First-principles data

## gaseous Ru(CH3)2F3
r²SCAN-D4//ωB97X-D3(BJ) results
doublet–quartet energy difference E(doublet) − E(quartet): 46.2 kJ/mol

## gas-phase dissociative electron attachment e⁻ + Ni(OH)(iPr-amd) → Ni(OH)⁻ + iPr-amd, iPr-amd: N,N'-diisopropylacetamidinato
B2GP-PLYP-D3(BJ)//ωB97X-D3(BJ) results
remark: not checked against measurements; a ground state's spin is unsure
thermodynamic threshold energy at 0 K: 3.14 eV

## reaction N2* → 2 N* on Al-terminated D023-ZrAl3(110)
optB88-vdW//rev-vdW-DF2 results
remark: not checked against measurements
reaction energy at infinite separation of the adsorbed species: -2.22 eV

## AlN(0001), with three F for every four top Al atoms, surface Al atom (bonded to 3 N, and to Cl of the adsorbate; 1.8 Å below the adsorbate-free surface's top heavy atom) beside intact adsorbed SiMe3Cl, coverage 1.00 per nm²
r²SCAN ΔSCF on r²SCAN+rVV10 geometries results
remark: its lab check passed, but had no case like this; the slab has an unscreened polarization field; at best metastable, as a reacted form is lower; a bond of the surface opens
final-state (screening) contribution to the Al 2p3/2 binding energy shift from the substrate line: 0.08 eV